First-principles data

At the r²SCAN molecular dynamics level, one impact of a neutral 5 eV H atom on Ru(0001) without adsorbates (normal incidence, impact parameter 0.77 Å to a topmost Ru and 1.30 Å to a second Ru 2.0 Å below the top, T = 0 K) (remark: not checked against measurements; one trajectory, not a mean; leaves out the loss to the electrons, which may be larger) shows a residual broken-bond count in the slab of 0.00.
At the DLPNO-CCSD(T)/CBS//B3LYP-D4 plus ωB97M-V/SMD solvation level, the reaction of S(O)2(OH)(OOH) with SiF(OH)2(CH2SiH3) in water to give H2SO4 and SiF(OH)2(OCH2SiH3) (non-ionized species at 1 mol·L⁻¹ in pure water, solvent not modeled explicitly) (remark: checked against only a few measurements) shows a Gibbs free energy of reaction at 25 °C of -328.3 kJ mol⁻¹.
At the ωB97M-V/SMD//B3LYP-D4 with no outer waters level, the water-solvated [Ru(H2PO4)(OH)3(H2O)2] complex (octahedral, triplet, ligand bound by 1 phosphoryl O, protonated at phosphoryl O ×2; ligand, in any protonation state: phosphate) shows an IAO charge on Ru of 1.66 e, a q_IAO(H2PO4 ligand) of -0.72 e, an average IAO charge per hydroxide ligand of -0.41 e, a ⟨q_IAO⟩ of the H₂O ligands of 0.15 e, a maximum hydrogen IAO charge of 0.446 e and an atomic spin population of ruthenium of 1.61.
At the harmonic transition-state theory on rev-vdW-DF2 level, the dissociation of adsorbed SiH3N(CH3)2 into adsorbed N(CH3)2 and SiH3 on the Co/Si-terminated CoSi(100) surface bearing 4.3 PF3 per nm² (A = 1.17 nm²) (remark: this method missed its lab check on clean surfaces' barriers; an adsorbed state may be short-lived; only an estimate, as no saddle converged; may be too fast, as any rise to the separated fragments isn't counted) shows a log₁₀ of the forward rate constant kf (s⁻¹) at 200 °C of -10.5, a log₁₀ of the forward rate constant kf (s⁻¹) at 300 °C of -6.8 and a log₁₀ of the forward rate constant kf (s⁻¹) at 400 °C of -4.1.
At the rev-vdW-DF2 level, the reaction cyclo[CCH2CHCHCCHCHCH]* + O* → cyclo[CCHCHCHCCHCHCH]* + OH* on Rh(100) (remark: not checked against measurements) shows an energy of reaction with all species adsorbed separately of -0.17 eV.
At the RPBE-D3//r²SCAN+rVV10 level, CH4 on As-S-dimer-terminated GaAs(100) with (2×2) periodicity (molecular adsorption, coverage 0.78 nm⁻²) (remark: not checked against measurements) shows an adsorption energy (negative if bound) of -0.19 eV.
According to r²SCAN, N trapped at a vacancy in Ag (Fm-3m) (N next to 5 Ag) has a N LVM energy (lowest of 3 modes, fixed host) of 25 meV, an energy quantum of the second-highest of the three localised nitrogen vibrations with the host held fixed of 50 meV and a ħω_max of the three N modes (fixed host) of 50 meV.
According to collision theory for hard spheres 5 Å across, the gas-phase oxidative addition Rh(MeCp) + Cl2 → Rh(MeCp)Cl2 (remark: not checked against measurements; no saddle was found, and the real rate may be far lower; needs a change of spin, so may be far slower; may be far slower at low pressure) has an upper limit on log10 of the high-pressure limiting rate coefficient in cm³ molecule⁻¹ s⁻¹ for the singlet channel at 100 °C of -9.5, an upper limit on log10 of the high-pressure limiting rate coefficient in cm³ molecule⁻¹ s⁻¹ for the singlet channel at 200 °C of -9.5, an upper limit on log10 of the high-pressure limiting rate coefficient in cm³ molecule⁻¹ s⁻¹ for the singlet channel at 300 °C of -9.4 and an upper limit on log10 of the high-pressure limiting rate coefficient in cm³ molecule⁻¹ s⁻¹ for the singlet channel at 400 °C of -9.4.
According to DD-RSH-CAM, Cd on Ge's site in alpha-quartz GeO2 (P3121) (remark: a charge may not be stable) has a zero-phonon energy for electron capture at a centre of charge 0 of 4.19 eV, a reorganisation energy λ for electron capture by a centre of charge 0 of 1.49 eV, an average phonon energy for electron capture in charge state 0 of 62 meV, a Huang–Rhys factor (lower bound) for electron capture in the 0 charge state of 23.9, a classical barrier for nonradiative electron capture in the 0 charge state of 1.22 eV and a PL peak position for radiative electron capture by the 0 charge state of 2.70 eV.
At the DD-PBE0 on HSE06 geometries level, the (O_i + Zr_La) complex in A-lanthanum(III) oxide (charge +2, spin 1/2, about C1 symmetry, nucleus: La with 8 O at 2.30 to 2.88 Å, 2.88 Å from the atom with the most spin) shows an atomic spin population (Voronoi partitioning) of -0.004 electrons.
According to r²SCAN, interstitial Ru (Ru_i) diffusion in rhombohedral lanthanum aluminum oxide (R-3c) (path: the lowest for long-range travel, charge +1) (remark: rough, as the host's stress is far from linear; a rival form or path lies close; the supercell may bias an open shell's anisotropy; an unconfirmed saddle; depends on the cell's size; a doubtful electronic state; not checked against measurements) has an energy barrier to migration with the cell volume changed hydrostatically by -1.5% of 2.515 eV and an energy barrier to migration with the cell volume changed hydrostatically by +1.5% of 2.336 eV.
According to HSE06, a Si atom (bonded to 1 Si at 2.36 Å and 2 Ge at 2.39 to 2.56 Å; 2.0 Å from the defect's centre; 3.5 Å into the Si0.5Ge0.5 from the interface) at a Ge vacancy (charge 0; 2.1 Å into the Si0.5Ge0.5 from the interface) in a stack of epi-Si0.5Ge0.5 on (001) Si with no strain relaxation (remark: one small model of the interface) has a net charge on Si from ground-state IAO population analysis of 0.03 e.
According to optB88-vdW//rev-vdW-DF2, Ti(CH3)2Cp2 adsorbed on Si-terminated C54-TiSi2(111) precovered with 2.8 (Cp) per nm² (A = 1.82 nm²) (remark: the same calculation in rev-vdW-DF2 missed its lab check on clean surfaces) has an adsorption energy E_ads (negative = bound) of -0.96 eV and a ΔΔE_ads vs. clean surface (positive = weaker binding) of -0.15 eV.
At the transition-state theory on HSE06-D3(BJ)//r²SCAN+rVV10 with a ωB97M-V cluster correction level, the etch step (*O)SiCl3 + HCl(g) → *OH + SiCl4(g) (HCl breaking the last Si-O back bond; once the site has reacted with 1 HCl) on α-quartz SiO2(0001) with 9.7 geminal silanols per nm² (1.44 nm² cell) (remark: r2SCAN+rVV10 missed its lab check on barriers; a higher saddle may lie on the way) shows a base-10 logarithm of the reaction rate in s⁻¹ per unoccupied site, starting from the gaseous reactant at 1 Torr and 25 °C of -32.4, a base-10 logarithm of the reaction rate in s⁻¹ per unoccupied site, starting from the gaseous reactant at 1 Torr and 250 °C of -17.7, a base-10 logarithm of the reaction rate in s⁻¹ per unoccupied site, starting from the gaseous reactant at 1 Torr and 600 °C of -9.7, a log10 of the rate constant in s⁻¹ for reaction from the adsorbed state at 25 °C of -27.9, a log10 of the rate constant in s⁻¹ for reaction from the adsorbed state at 250 °C of -11.0 and a log10 of the rate constant in s⁻¹ for reaction from the adsorbed state at 600 °C of -2.0.
At the r²SCAN+rVV10 level, polar orthorhombic ZrO2 (space group Pca2_1) with 6.25% of the cations replaced by Ca and 6.25% by Mo (zero pressure, single Zr28Ca2Mo2O64 SQS realization, uniform (no nucleation or domain walls) switching through the tetragonal phase) shows a saddle-point volume per cation site of 34.30 Å³ and a calculated VBM–CBM gap (at the transition state) of 2.42 eV.
According to RPBE//rev-vdW-DF2, Ru(PF3)2 on Al/Ru-terminated RuAl(110) (remark: the same calculation in rev-vdW-DF2 missed its lab check; a pose with a barely broken bond is lower; some starts fell apart, so it may be short-lived) has a ΔEf [Ru(s), HF(g), PH3(g), H2(g) reference] of -2.93 eV.
At the optB88-vdW on rev-vdW-DF2 geometries level, an ordered monolayer of the phosphonic acid C12H27O3P (R-PO(OH)2 → RPO3H* + ½ H2, R = dodecyl) on bare Pt(111) (5 molecules per nm², 1 per cell) (remark: this kind of calculation missed its lab check; such changes were mostly too negative; noisy by about 0.05 eV; includes a rearrangement of the surface) shows a change in work function after coating (Δφ) of -2.30 eV.
According to r²SCAN, an O atom (of a hydroxyl; neighbours Ga at 1.84 Å (which has 4 O), Zn at 1.89 Å (4 O); H at 0.987 Å; 0.99 Å from the defect) at interstitial H (charge +1; as a hydroxyl; nearest metals Zn at 2.4 Å, Ga at 2.5 Å, Ga at 2.8 Å, Ga at 2.8 Å and Ga at 2.9 Å) in Ga-Zn-O in the amorphous phase (Ga:Zn at. ratio 2:1) (remark: such values missed their lab check; a learned potential made the glass; includes a lasting rearrangement of the glass) has a ¹⁷O NMR quadrupolar coupling parameter C_Q of 6.65 MHz and an asymmetry parameter of the nuclear quadrupole interaction of 0.74.
At the r²SCAN molecular dynamics level, the recoil ejection of P from the surface of bare InP(110) slab (cell 1.47 nm², 0 K, P lying 0.01 Å below the highest atom (3 P-In bonds to the surface) recoiling with 7.278 eV at 25° from the outward normal, azimuth random and open, single trajectory) shows a strongest attractive force pulling the phosphorus atom back towards the surface of 2.90 eV/Å, an upward displacement of the P atom at maximum force of 1.21 angstrom, a polar angle of the outgoing velocity as the P comes free of 71 °, a tangential kinetic energy of the phosphorus atom as it breaks free of the surface of 1.14 eV, a lattice kinetic energy as the departing P atom clears the slab of 0.63 eV and a maximum atomic displacement in the slab as the P atom clears the surface of 0.83 angstrom.
At the ωB97M-V//ωB97X-D3(BJ) level, the reactant complex (RC) of the protolysis WBr5(g) + N2H4(g) → W(NH2NH)Br4(g) + HBr(g) (multiplicity: doublet) (remark: not checked against measurements; strong spin-orbit coupling is left out) shows a ΔH_298 with respect to the isolated reactants of -125.4 kJ mol⁻¹.
At the PBEsol on rescaled r²SCAN geometries level, interstitial P in OsAl (Pm-3m) (most stable site, P next to 2 Al and 4 Os, P taken from PH3 with release of H2) (remark: not checked against measurements) shows a solution energy E_sol excluding zero-point energy of 3.51 eV and a ΔE_sol (with r2SCAN ZPE correction) of 3.37 eV.
At the DD-PBE0 on HSE06 geometries level, B on Mg's site next to Na on Mg's site in MgO (Fm-3m) (charge +1, spin 1/2, about C1 symmetry, nucleus: Mg with 6 O at 2.05 to 2.15 Å, 2.15 Å from the atom with the most spin) (remark: the isotropic part lacks core polarization) shows an isotropic part of the ²⁵Mg hyperfine tensor of 1.84 MHz and an anisotropic ²⁵Mg hyperfine coupling constant b (A∥ = a + 2b) of -0.28 MHz.
According to r²SCAN+rVV10, Sb_2 on Mo(110)-(2×1)-O (0.5 ML, threefold hollow sites) (putative ground state, reactive adsorption included) (remark: this method missed its lab check; it reacts with the surface, and a lower structure may well be missing) has an energy gain per atom on clustering of isolated adatoms (positive if clustering is favorable) of 0.28 eV and a cluster binding energy per atom with respect to atoms in vacuum (> 0 if bound) of 3.58 eV.
At the r²SCAN+rVV10 level, the band of the C-C stretch of CH3 bonded to C (2 modes per cell) at the reacting site after the step ZnEt* → Zn* + Et* (earlier: ZnEt2 dissociates at its bond to Et) on uncovered (111) face of iridium (simulation cell of 1.0 nm²) (remark: noisy force constants; the product may have lower forms) shows a bond-parallel Cartesian force constant k∥ between the two bonded atoms of 18.9 eV/Å².